Computed values

| formula | space group | method | result | experiment |
|---|---|---|---|---|
| Cs2TiTe3 | Cmcm, No. 63 | r²SCAN+rVV10 | crystal density 4.63 g/cm^3; energy above the lowest-energy combination of other phases -26 meV atom⁻¹; atomization energy per atom 3.48 eV atom⁻¹ | - |
| Rh2O3(II)-type Fe2O3 | Pbcn | r²SCAN+U | crystal density 5.38 g/cm^3; energy above the lowest-energy combination of other phases 58 meV atom⁻¹ | Fe2O3 (hexagonal, R-3c): density = 5.25 g/cm³ (298 K) |